Calculated properties

amorphous InGaZnO4 (cooled at 3 K/ps), Zn atom (neighbours O at 1.91, 1.94, 2.07 and 2.11 Å; nearest metal Zn at 2.84 Å; 5.12 Å from the defect) at an O vacancy holding two H (charge +1; as H2; the missing O was bonded to 1 In, 1 Ga and 1 Zn; nearest metals In at 2.1 Å, Zn at 2.4 Å, Zn at 2.9 Å, Ga at 3.0 Å and Ga at 3.2 Å) | LAK on r2SCAN geometries (remark: not checked against measurements; a learned potential made the glass; it may ionize in a larger cell; the isotropic part lacks core polarization; this form is never the stable one in HSE06) | ⁶⁷Zn Fermi contact coupling constant 39.3 MHz | ⁶⁷Zn HFC tensor principal value of least magnitude 38.6 MHz | intermediate-magnitude ⁶⁷Zn A-tensor principal component 38.6 MHz | ⁶⁷Zn hyperfine principal value (largest in magnitude) 40.7 MHz